DFT results

Co3Mn7O11 in No. 4 (temperature: 300) was studied in Boltzmann equation in r2SCAN+U, where its mean width of the phonons, as a share of their frequency, at 300 K by the Boltzmann equation in r2SCAN+U equals 2.90 % and its share of the lattice thermal conductivity that is tunnelling between modes at 300 K by the Boltzmann equation in r2SCAN+U equals 25.89 %. Within Boltzmann equation in r2SCAN+U, CuZnO2 in No. 131 (temperature: 300) is found to have a mean width of the phonons, as a share of their frequency, at 300 K by the Boltzmann equation in r2SCAN+U of 1.00 % and a share of the lattice thermal conductivity that is tunnelling between modes at 300 K by the Boltzmann equation in r2SCAN+U of 1.00 %. Within Boltzmann equation in r2SCAN+U, beta-CuAlO2 is found to have a mean width of the phonons, as a share of their frequency, at 300 K by the Boltzmann equation in r2SCAN+U of 10.28 %. Mg3MnO4 in No. 221 (temperature: 300, grain: 20) was studied in Boltzmann equation in r2SCAN+U, where its mean width of the phonons, as a share of their frequency, at 300 K by the Boltzmann equation in r2SCAN+U equals 1.36 % and its share of the lattice thermal conductivity that is tunnelling between modes at 300 K by the Boltzmann equation in r2SCAN+U equals 2.21 %. LiMnAlF6 in P321 (temperature: 300) was studied in Boltzmann equation in r2SCAN+U, where its mean width of the phonons, as a share of their frequency, at 300 K by the Boltzmann equation in r2SCAN+U equals 3.56 % and its share of the lattice thermal conductivity that is tunnelling between modes at 300 K by the Boltzmann equation in r2SCAN+U equals 22.12 %. Within Boltzmann equation in r2SCAN+U, Mg15CoO16 in No. 166 (temperature: 300) is found to have a mean width of the phonons, as a share of their frequency, at 300 K by the Boltzmann equation in r2SCAN+U of 0.80 %. Within Boltzmann equation in r2SCAN+U+rVV10, KCoO2 in No. 61 (temperature: 300) is found to have a mean width of the phonons, as a share of their frequency, at 300 K by the Boltzmann equation in r2SCAN+U of 5.70 % and a share of the lattice thermal conductivity that is tunnelling between modes at 300 K by the Boltzmann equation in r2SCAN+U of 49.00 %. Within Boltzmann equation in r2SCAN+U, murdochite (PbCu6O8) (temperature: 300, grain: 50) is found to have a mean width of the phonons, as a share of their frequency, at 300 K by the Boltzmann equation in r2SCAN+U of 1.08 % and a share of the lattice thermal conductivity that is tunnelling between modes at 300 K by the Boltzmann equation in r2SCAN+U of 1.76 %. O3-type NaFeO2 (temperature: 300) was studied in Boltzmann equation in r2SCAN+U, where its mean width of the phonons, as a share of their frequency, at 300 K by the Boltzmann equation in r2SCAN+U equals 2.42 % and its share of the lattice thermal conductivity that is tunnelling between modes at 300 K by the Boltzmann equation in r2SCAN+U equals 1.94 %. Within Boltzmann equation in r2SCAN+U, Mg4VO5 in No. 164 (temperature: 300) is found to have a mean width of the phonons, as a share of their frequency, at 300 K by the Boltzmann equation in r2SCAN+U of 0.69 %. Within Boltzmann equation in r2SCAN+U, Cs2NiO2 in I4/mmm (temperature: 300) is found to have a mean width of the phonons, as a share of their frequency, at 300 K by the Boltzmann equation in r2SCAN+U of 11.42 %. Within Boltzmann equation in r2SCAN+U, MgNiB8O14 in Amm2 (temperature: 300) is found to have a mean width of the phonons, as a share of their frequency, at 300 K by the Boltzmann equation in r2SCAN+U of 0.59 % and a share of the lattice thermal conductivity that is tunnelling between modes at 300 K by the Boltzmann equation in r2SCAN+U of 1.83 %. Within Boltzmann equation in r2SCAN+U, Mg3NiO4 in No. 221 (temperature: 300) is found to have a mean width of the phonons, as a share of their frequency, at 300 K by the Boltzmann equation in r2SCAN+U of 0.86 % and a share of the lattice thermal conductivity that is tunnelling between modes at 300 K by the Boltzmann equation in r2SCAN+U of 1.60 %. Mg3VO4 in No. 166 (temperature: 300) was studied in Boltzmann equation in r2SCAN+U, where its mean width of the phonons, as a share of their frequency, at 300 K by the Boltzmann equation in r2SCAN+U equals 0.65 % and its share of the lattice thermal conductivity that is tunnelling between modes at 300 K by the Boltzmann equation in r2SCAN+U equals 1.21 %. CrWO4 in No. 65 (temperature: 300) was studied in Boltzmann equation in r2SCAN+U, where its mean width of the phonons, as a share of their frequency, at 300 K by the Boltzmann equation in r2SCAN+U equals 0.87 % and its share of the lattice thermal conductivity that is tunnelling between modes at 300 K by the Boltzmann equation in r2SCAN+U equals 0.52 %. Na4NiO3 in No. 14 was studied in Boltzmann equation in r2SCAN+U, where its mean width of the phonons, as a share of their frequency, at 300 K by the Boltzmann equation in r2SCAN+U equals 10.3 %.